Task: estimate the r²SCAN ΔSCF on r²SCAN+rVV10 geometries result for a surface Al atom (bonded to 5 O, and to O of the adsorbate; 0.2 Å below the adsorbate-free surface's top heavy atom; Al-O 1.78 to 2.03 Å, Al-adsorbate O 1.81 Å) beside reacted acetylacetone (enol) (split into C5H7O2 (on Al) and H (on O)) on bare α-Al2O3(1-102) (coverage 0.82 per nm²) (remark: other products may be lower).
Answer: aluminum 2p3/2 core-electron binding energy shift (ΔCEBE) from the same level in the substrate 0.31 eV, initial-state component of the Al 2p3/2 binding energy shift with respect to the substrate line 0.14 eV and final-state contribution to the Al 2p3/2 core-level shift relative to the substrate peak 0.17 eV

Q: What does PBEsol ΔSCF on r²SCAN+rVV10 geometries give for a surface Al atom (bonded to 3 N, and to C of the adsorbate; level with the adsorbate-free surface's top heavy atom) beside intact adsorbed GaEt3 on bare AlN(10-10) (coverage 1.08 per nm²) (remark: its lab check passed, but had no case like this; at best metastable, as a reacted form is lower)?
A: The aluminum 2p3/2 core-electron binding energy shift (ΔCEBE) from the same level in the substrate is 0.54 eV.